Calculated properties

Task: estimate the rev-vdW-DF2 result for Al(CH<sub>3</sub>)Cl<sub>2</sub> adsorbate on Ni<sub>2</sub>Al<sub>3</sub>(10-11), Al-terminated.
Answer: zero-point energy change on adsorption 0.01 eV, net Bader charge on the adsorbate -1.25 e, work function change on adsorption (one adsorbate per 1.21 nm²) 0.31 eV and highest harmonic wavenumber of the adsorbate 3012 cm-1